Simulation summary

Task: estimate the RPBE result for the symmetric (310)[001] tilt GB (Σ = 5) in L1_2-phase Al3Sc decorated with C interstitials (solute coverage 0.95 atoms/nm²) (remark: not checked against measurements).
Answer: segregation energy from the same sort of site in bulk Al3Sc (negative if bound) at the most stable site -0.75 eV